Calculated properties

Task: estimate the r²SCAN result for ZrNbTc₂ [#225].
Answer: mean energy of a set of vacancies 2.33 eV

Task: estimate the r²SCAN result for CaCu₂Ge₂ [#139].
Answer: mean energy of a set of vacancies 1.46 eV

Q: What does r²SCAN give for hexagonal PuAl3 [P63/mmc]?
A: The mean energy of a set of vacancies is 1.66 eV.

Q: What does r²SCAN give for YThZn₁₇ [#160]?
A: The mean energy of a set of vacancies is 0.74 eV.

Q: What does r²SCAN give for Ti₂ReRu [#123]?
A: The mean energy of a set of vacancies is 2.55 eV.

Task: estimate the r²SCAN result for Th₂Ge [#140].
Answer: mean energy of a set of vacancies 2.57 eV

Q: What does GGA-PBEsol give for Zr₃Ti₂Si₃ [#193]?
A: The mean energy of a set of vacancies is 3.06 eV.

Task: estimate the DFT-LDA result for Cu5Au6 [Immm].
Answer: mean energy of a set of vacancies 0.61 eV

Q: What does r²SCAN give for epsilon-Cu₃Sb?
A: The mean energy of a set of vacancies is -0.16 eV.

Q: What does r²SCAN give for LaAg₅Cd₇ [#44]?
A: The mean energy of a set of vacancies is 0.78 eV.

Q: What does r²SCAN give for Ti₂Si₃ [#59]?
A: The mean energy of a set of vacancies is 1.25 eV.

Task: estimate the r²SCAN result for Pd7In3 [C2/m].
Answer: mean energy of a set of vacancies 0.91 eV

Q: What does r²SCAN give for Pr₂Tb₃Si₄ [#62]?
A: The mean energy of a set of vacancies is 1.51 eV.

Q: What does r²SCAN give for L12 NiPt₃?
A: The mean energy of a set of vacancies is 1.01 eV.

Task: estimate the r²SCAN result for DyCoCd [#63].
Answer: mean energy of a set of vacancies 1.78 eV

Task: estimate the r²SCAN result for L10 MnPd.
Answer: mean energy of a set of vacancies 1.37 eV

Q: What does r2SCAN+rVV10 give for TiGe [#62]?
A: The mean energy of a set of vacancies is 1.78 eV.

Q: What does r²SCAN give for CrNi₁₂Zn₃ [#123]?
A: The mean energy of a set of vacancies is 1.49 eV.

Q: What does r²SCAN give for Sr₂Zn₅Ga₃ [#115]?
A: The mean energy of a set of vacancies is 1.06 eV.

Task: estimate the r²SCAN result for Mn₃Co [#63].
Answer: mean energy of a set of vacancies 1.49 eV

Q: What does r²SCAN give for FeCo₂ [#123]?
A: The mean energy of a set of vacancies is 1.71 eV.

Task: estimate the r²SCAN result for Th₂NiSi₃ [#69].
Answer: mean energy of a set of vacancies 2.11 eV

Q: What does r²SCAN give for Sc3PdSi3 [Pnma]?
A: The mean energy of a set of vacancies is 1.89 eV.

Q: What does r²SCAN give for Co₂FeGa [#225]?
A: The mean energy of a set of vacancies is 1.32 eV.

Task: estimate the r²SCAN result for Gd₂Cu [#139].
Answer: mean energy of a set of vacancies 1.46 eV

Task: estimate the r²SCAN result for RbCoNiAl₉ [#187].
Answer: mean energy of a set of vacancies 1.69 eV

Q: What does r²SCAN give for PuSi [#62]?
A: The mean energy of a set of vacancies is 2.02 eV.

Task: estimate the r²SCAN result for TaW [Fd-3m].
Answer: mean energy of a set of vacancies 3.92 eV

Q: What does r²SCAN give for LaCu3Zn2 [Cmcm]?
A: The mean energy of a set of vacancies is 1.05 eV.

Task: estimate the r²SCAN result for Nb2Fe3Co [P63/mmc].
Answer: mean energy of a set of vacancies 2.46 eV

Q: What does r²SCAN give for Cu₃Al₂ [#166]?
A: The mean energy of a set of vacancies is 0.06 eV.

Q: What does r²SCAN give for MnBe₂Si [#160]?
A: The mean energy of a set of vacancies is 0.24 eV.